With r2SCAN, we obtain for LaScGa4 (P6/mmm, no. 191) a V/N of 20.3 Å3/atom. Calculations on Cs2PbCl2At2 (I4/mmm, no. 139) (uniaxially strained by -1% along [110]) with BEEF-vdW yield a calculated minimum direct band gap of 2.469 eV. Calculations on Co2ZrGe2 (I4/mmm, no. 139) (under biaxial strain of +1.6% in the (110) plane) with r2SCAN yield a lattice strain Δd/d_0 of the (110) planes of -0.992 %. With HSE06, we obtain for DyWO4 (Cmmm) a V/N of 13.1 Å3/atom. Calculations on AlIn3P3Sb (Pm) (+2.4% uniaxial strain along [100]) with PBEsol yield an E_strained − E_unstrained of 2.647 meV/atom and a uniaxial normal stress (compression negative) of 1.385 GPa. Calculations on Fr2NaScBr2Cl4 (I4/mmm, no. 139) with r2SCAN yield a calculated energy gap of 3.96 eV. Calculations on ScRh3B2 (P6/mmm, no. 191) (sheared by +4.5% between the [0001] and [1-100] axes) with LDA yield a DOS within ~0.2 eV of E_F of 0.451 states/eV per atom, an E_strained − E_unstrained of 8.975 meV/atom and a shear stress τ of 5.245 GPa. With SevenNet-0 (machine-learned potential), we obtain for Cu2HfBr6 (R-3) an E_form of -1.02 eV/atom. With SevenNet-0+D3(BJ) (machine-learned potential), we obtain for BiTeF (P3m1, no. 156) (remark: doubtful: it relaxed to a cell whose proportions differ from the given one's by over 8%) a V/N of 24.5 Å3/atom. Calculations on MgSiSb2 (Cm) with BEEF-vdW yield an E_form of 0.01 eV/atom. Calculations on Mg2Si3GeO10 (P-1, no. 2) with r2SCAN yield a V/N of 10.0 Å3/atom. With MACE-MPA-0 (machine-learned potential), we obtain for LaBiScAlO6 (R3, no. 146) a lowest zone-center optical phonon frequency (negative if imaginary) of 84.20 1/cm. Calculations on MgZrAuAg (F-43m, no. 216) with PBEsol yield a V/N of 18.3 Å3/atom. With HSEsol, we obtain for Ta2Nb2GeSi (P4mm, no. 99) a V/N of 16.3 Å3/atom. With RS-DDH, we obtain for chalcopyrite BeSiN2 (I-42d, no. 122) (under biaxial strain of +1.5% in the (100) plane) a calculated minimum direct band gap of 5.364 eV. Calculations on Hf4CF3 (Pm-3m, no. 221) with SevenNet-l3i5 (machine-learned potential) (remark: without LO-TO splitting) yield a highest Γ-point phonon frequency of 514 1/cm. Calculations on Ca3AlO (Pm-3m, no. 221) (uniaxially strained by -0.5% along [110]) with r2SCAN (remark: doubtful: the k-mesh, or the interpolation on it, may be too coarse) yield a crystallographic density D_x of 2.421 g/cm^3, a shortest bond length from O to its first coordination sphere of 2.406 Å, a distance from oxygen to the furthest atom in its first coordination sphere of 2.418 Å and a strain averaged over the two transverse directions of 0.106 %. Calculations on NaCd2InSeS3 (Cm, no. 8) with r2SCAN yield a hole effective mass (harmonic mean over directions) of 0.493 m₀, a highest phonon frequency at q = 0 for the cell used in the calculation of 311.5 1/cm and a mixing energy relative to NaCd2InS4 and NaCd2InSe4 in the I-42m structure of 1.800 meV/atom. With HSE06, we obtain for baddeleyite-type NbNO an E_form of -1.84 eV/atom. Calculations on BaRhCoP2 (I-4m2, no. 119) with PBEsol yield a DOS within ~0.2 eV of E_F of 0.795 states/eV per atom, a Voigt–Reuss–Hill shear modulus of 53.58 GPa, an aggregate Young's modulus Y (VRH) of 135.3 GPa, a C11 of 177.2 GPa, a C12 of 61.09 GPa and a C13 of 64.63 GPa. Calculations on Ba3SrAg4Se6 (Cm, no. 8) with LDA (remark: doubtful: it includes the strain energy of another functional's geometry) yield a mixing energy relative to Ba2Ag2Se3 and Sr2Ag2Se3 in the C2/m structure of -6.475 meV/atom. Calculations on Ir10CoNi (I4/mmm, no. 139) with r2SCAN yield a V/N of 13.7 Å3/atom. With G0W0+BSE, we obtain for K2TlPO4 (Imm2, no. 44) a binding energy E_bind of the lowest momentum-direct exciton of 0.873 eV, an optical gap (lowest bright exciton) of 4.996 eV and a refractive index n at 589 nm with electron-hole interaction of 1.851. Experimentally, AlNbO4 (C2/m) has a static permittivity of 12 (ceramic, microwave frequency). Calculations on AlNbO4 (C2/c) with PBEsol yield a static dielectric constant ε_0 of 26.6.